According to r2SCAN+SOC, the BaCa2Sn (001) surface (space group Cmcm) (t_film = 18.0 Å) has a DOS within ~0.2 eV of E_F of 0.779 states/eV per atom.
According to r2SCAN meta-GGA, ScTaN2 (space group P6_3/mmc) has an enthalpy of formation of -1.89 eV per atom.
At the WC level, CoPtNi2 (space group P4/mmm) shows a DOS within ~0.4 eV of E_F of 1.356 states/eV per atom, a degree of spin polarisation around E_F of -58.93 % and a highest spin moment of any atom of 1.808 μB.
At the GGA-PBEsol level, Fe3Ru5Co2Ni4 (space group Amm2) (remark: doubtful) shows a net magnetic moment μ of 0.35 μ_B/atom.
At the rev-vdW-DF2 level, the CrFe2Al (110) surface (space group P4/mmm) (t_film = 7.8 Å) shows a net magnetic moment μ of 0.00 μ_B/atom.
At the r2SCAN meta-GGA level, the (001) surface of CaNi4Sn6 (space group I-42m) (9.4 Å film) shows a mean nearest-neighbour distance of 2.602 angstrom, a slab thickness between the outermost nuclei of 8.947 angstrom and a closest atom–atom distance of 2.444 angstrom.
At the rigid-ion Morse (force field) level, Sr5CaO6 (space group C2/m) shows a mean atomic volume of 16.4 Å³ per atom.
According to r2SCAN+D3(BJ), a substitutional arsenic impurity at the selenium site in SiSSe (space group Cmmm) (1 out of 16) has a length of lattice vector a of 8.404 angstrom, a lattice constant b of 10.04 angstrom, a lattice parameter c of 3.514 angstrom, a mean dopant-site bond length (CN = 2) of 2.358 angstrom and a ΔV/V (per-atom volumes) of -0.148 %.